C₄H₁₂CuN₂O₄ in P2₁/c, at 2 GPa by HSE06+D3 → longest Cu bond length in the first coordination shell 2.021 Å, dilatation ΔV/V -7.664 %
SrRuO3 in P63mc, at 15 GPa by DFT (PBEsol) → DOS within ~0.2 eV of E_F 0.660 states/eV per atom